{"formula": "Hg3Mg2SeTe4", "sg": "R3m", "xc": "r²SCAN", "lowest Γ-point phonon frequency excluding acoustic modes (imaginary reported as negative) [cm-1]": 15.68}
{"formula": "Mn4TiSc", "sg": "F-43m", "case": "-3% biaxial strain in the (111) plane, other dimensions held", "xc": "GGA-PBEsol", "lowest Γ-point phonon frequency excluding acoustic modes (imaginary reported as negative) [cm-1]": 191.4}
{"formula": "Be2Hg4TeSe5", "sg": "Cm", "case": "-3% biaxial strain in the (001) plane", "xc": "GGA-PBEsol", "lowest Γ-point phonon frequency excluding acoustic modes (imaginary reported as negative) [cm-1]": 24.82}
{"formula": "Ru5CoTa2", "sg": "I4/mmm", "xc": "GGA-PBEsol", "lowest Γ-point phonon frequency excluding acoustic modes (imaginary reported as negative) [cm-1]": 66.78}